Simulation summary

Task: estimate the r2SCAN result for lanthanum zinc oxide (La2ZnO4) in Pnma.
Answer: bulk modulus B 90.8 GPa

Q: What does r2SCAN give for lithium arsenide (Li2As) in P-62c?
A: The spectral width of the indefinite-permittivity range is 0.79 eV and the average interband contribution to Im(ε) in the 800–2500 nm range is 2.9.

Q: What does r2SCAN+rVV10 give for Fr2NaScAt6 in Fm-3m?
A: The atomic volume is 45.9 Å³ per atom.

Task: estimate the r2SCAN result for barium rhodium nitride (Ba3RhN3) in P6_3/m.
Answer: D_calc 5.84 g/cm^3